scalar-relativistic Hartree-Fock run on single gas-phase pair of neutral F and Lu atoms, lowest electronic state found, head-on collision, by centre-of-mass energy (remark: not checked against measurements) finished: apsis of the collision at 1 eV = 1.448 Å, apsis of the collision at 3 eV = 1.403 Å, apsis of the collision at 10 eV = 1.292 Å, apsis of the collision at 30 eV = 1.120 Å, apsis of the collision at 100 eV = 0.888 Å, apsis of the collision at 300 eV = 0.688 Å
GGA-PBEsol run on coincidence interface of Al3Sc(111) with Ti(0001), matched at 1:4 surface cells, rotated by 0°, Ti strained by -1.6% and -1.6% (remark: the same calculation in r2SCAN missed its lab check; an idealized interface; its electronic or magnetic state is unsure) finished: thermodynamic work of adhesion = 3.60 J/m^2
HSE06//r2SCAN+rVV10 run on one adsorbed Ir atom on the bare (110) surface of InAs (remark: the same calculation in r2SCAN+rVV10 missed its lab check on barriers; the adatom is metastable, as it's lower once it enters or rearranges the surface; it may sink or react before it hops; it lies within the top layers, so is no ordinary adatom; probably depends on the cell's size) finished: lowest hopping diffusion barrier = 0.562 eV
HSE06 ΔSCF on r2SCAN+rVV10 geometries run on clean monoclinic HfO2(001) slab, surface Hf atom (bonded to 6 O, and to Cl of the adsorbate; 0.6 Å below the adsorbate-free surface's top heavy atom) beside intact adsorbed MoO2Cl2, coverage 0.95 per nm² (remark: its lab check passed, but had no case like this; the surface is metastable, as it has a lower form; partly dissociated, with a bond stretched by over 18%; at best metastable, as a reacted form is lower; a bond of the surface opens; less sure for a transition metal in a compound) finished: Hf 4f7/2 core-level shift with respect to the substrate line = 0.08 eV
r2SCAN+rVV10 run on hydrogen-terminated Si(001)-2×1 surface with one phosphorus atom just beneath the reaction site, reaction SiH4(g) + H* → SiH3* + H2(g) (exchange with a surface group; the molecule's Si atom gives one of its own H atoms to the leaving group, and takes the surface's) at a surface Si atom, 2.36 nm² cell finished: ΔE_ZPE of the intrinsic activation barrier (adsorbed state → TS) = -0.13 eV, zero-point energy correction to the transition-state energy relative to the separated reactants = -0.09 eV, ZPE(adsorbed state before reaction) − ZPE(separated reactants) = 0.04 eV, zero-point energy correction to the reaction energy from the separated reactants to the separated products = -0.10 eV
LAK on r2SCAN geometries run on amorphous InGaZnO4 of low density (5.24 g/cm³), O atom (bonded to 2 Ga and 1 Zn; 3.88 Å from the defect) at interstitial H (charge -1; as H on metal; nearest metals Ga at 1.5 Å, Zn at 2.7 Å, Ga at 2.8 Å, Ga at 3.0 Å and In at 3.0 Å) (remark: such values missed their lab check; a learned potential made the glass; usually not the lowest form at this charge) finished: ¹⁷O quadrupole coupling constant (C_Q) = 4.65 MHz
r²SCAN run on Ta (No. 229), Nb on Ta's site at the coherent twin boundary on (112), after sliding sideways from the ideal structure finished: Bader charge on Nb at the site closest to the fault plane = 0.19 e, shortest interatomic distance from Nb at the site adjacent to the fault plane (closest site) = 2.803 Å, net atomic charge of Nb from Bader analysis, far from the fault = 0.15 e, distance between Nb and its closest neighboring atom, far from the fault = 2.852 Å, ΔV_rel at a site remote from the fault plane = 0.0 Å³
HSE06-D3(BJ)//r2SCAN+rVV10 run on amorphous TiO2 with 4.1 OH/nm², reaction O-[C6H11]* + MoCl5 → O-MoCl4* + [C6H11]Cl at a full inhibitor layer of 3-hexyne (bound by hexyne + H* → C6H11*; 2.7 per nm²), less one molecule per cell,, 1.46 nm² cell (remark: not checked against measurements; one patch of a glass that a learned potential made; the separated products may be too high) finished: ΔE_rxn (separated reactants → separated products) = -0.77 eV
ωB97M-V/SMD//B3LYP-D4 run on aqueous-phase scission of the aluminum–oxygen bond in Al(OH)F(H2O)-OAl(OH)2(H2O) (a molecular model for Al2O3) by H2O2 (whose oxygen–oxygen bond stays intact), 3 further explicit waters, etchant at 1 mol/L, a path on which the metal first binds the new group (remark: this method missed its lab check; includes the metal's uptake of water; the metal may hold too few waters; forms with a further bridge, which can be much lower, were left out) finished: G(product complex) − G(separated reactants) at 25 °C = 17.1 kJ/mol
r2SCAN+rVV10 run on BPSG dielectric containing three boron and two phosphorus atoms per 14 silicon atoms (represented by Si28B6P4O75), reaction Si-O + H2O → Si-OH + H-O of one molecule with one Si-O bond, at one 1.62 Å bond picked as typical, with the attacked Si bonded to 4 O, and the leaving O to 2 Si at an angle of 143° to the bond (remark: barely checked against measurements; the glass is a bond-switching model; probably about 0.2 eV too low, to judge by coupled cluster on molecules) finished: transition-state energy relative to the gas-phase molecule and pristine glass = 1.30 eV, ΔE‡ relative to the molecule's lowest minimum beside the bond = 1.64 eV
HSE run on HfI3 (hafnium iodide) (No. 193), r2SCAN structure (remark: without dispersion, so weakly bound layers or chains may lie too far apart; this method found a gap on its coarse mesh, which may be false) finished: a-axis ρ₀λ figure of merit in the constant-mean-free-path approximation = 7300 ×10⁻¹⁶ Ω m², ρ₀λ product along c (constant mean free path approximation) = 32.4 ×10⁻¹⁶ Ω m², resistivity scaling figure of merit ρλ (constant-λ approximation, from orientation-averaged σ) = 96.3 ×10⁻¹⁶ Ω m²
HSE06 on r2SCAN+rVV10 geometries run on titanium-doped tetragonal-phase Hf0.5Zr0.5O2 (P42/nmc), doping level 6.25% of cation sites, clamped to the polar phase's (111) plane at -2% biaxial strain, in its own lowest orientation, one quasi-random Hf15Zr15Ti2O64 cell (remark: not checked against measurements; the tetragonal cell is distorted, and is tetragonal only on average) finished: E_HOMO − E_HOMO(polar Pca2_1 film), anion-aligned = -0.09 eV, E_CBM − E_CBM(polar Pca21 film), aligned at the anions = 0.17 eV